Computed values

rock-salt SiC (space group Fm-3m) was studied in revPBE (remark: doubtful: it includes the strain energy of another functional's geometry), where its energy relative to the wurtzite structure equals 754.1 meV/atom.
Within r2SCAN meta-GGA, sphalerite-type CdSe (remark: doubtful: it includes the strain energy of another functional's geometry) is found to have an energy relative to the wurtzite structure of 0.14 meV/atom.